When monoclinic ordered K0.5Li0.5BeF3 in C2/c is calculated with r2SCAN meta-GGA, the electron mass (at 7° from [10−1]) is 0.61 m_e and the electron mass (across that direction) is 0.64 m_e.
When orthorhombic Sr3Ni2Zn9 in Immm is calculated with r2SCAN meta-GGA, the colour CIELAB (L*) is 82, the colour CIELAB (a*) is -2, the colour CIELAB (b*) is 4 and the colour CIELAB (C*) is 4.